Calculations on tetragonal YRh2P2 (P4/nmm) (uniaxial strain ε = +2% along [001]) with WC yield a density of states N(E) averaged over approximately E_F ± 0.2 eV of 0.469 states/eV per atom. Calculations on cubic Ba2CoPO6 (Fm-3m) with r²SCAN yield a V/N of 11.7 Å³/atom. Calculations on orthorhombic MnCoBi3 (Cmmm) with SOGGA11 yield a net magnetic moment μ of 0.77 μB per atom. With evGW@r2SCAN, we obtain for triclinic Na2HPSe4 (P1) (at the lattice parameters of Cu2HPSe4) a calculated lowest direct bandgap of 3.354 eV. With r²SCAN, we obtain for triclinic NiTa2F12 (P-1) a net magnetic moment μ of 0.13 μB per atom. Calculations on monoclinic La2AsSe (C2/c) with BEEF-vdW yield a V/N of 29.5 Å³/atom. Calculations on BeCu2TiSe4 (I-42m) with MS0 yield a calculated lowest direct bandgap of 0.999 eV. With LDA, we obtain for tetragonal PbZnTe2 (P4/mmm) (remark: doubtful: it includes the strain energy of another functional's geometry) a formation enthalpy of 0.09 eV atom⁻¹. With LDA, we obtain for NpCo2 (Fd-3m) a density of states N(E) averaged over approximately E_F ± 0.2 eV of 2.307 states/eV per atom. Calculations on cubic Nb7Ru (Im-3m) (uniaxial strain ε = +3% along [001]) with HISS yield a V/N of 17.3 Å³/atom. With MGGAC, we obtain for Na2Ta2Se3S (P3m1) (-2% biaxial strain in the (0001) plane) a CBM effective mass of 0.47 m₀. Calculations on TiMoVO6 (P-31c) with HSE06 yield a net magnetic moment μ of 0.33 μB per atom.